2H-AlN, cadmium substituting for aluminum, charge +1, spin 1, about C1 symmetry, nucleus: Al with 4 N at 1.88 to 1.90 Å, 1.9 Å from the atom with the most spin, mean of 2 alike; r2SCAN on HSE06 geometries; quadrupole coupling eQVzz/h of ²⁷Al: 4.12 MHz; net spin on the atom (in its Voronoi cell): -0.002 electrons
α-Al2O3 (R-3c), interstitial Ta, charge 0, spin 1/2, about C1 symmetry, nucleus: Al with 6 O at 1.83 to 2.05 Å, 2.96 Å from the atom with the most spin; DD-PBE0 on HSE06 geometries; quadrupole coupling eQVzz/h of ²⁷Al: -5.67 MHz; net spin on the atom (in its Voronoi cell): 0.004 electrons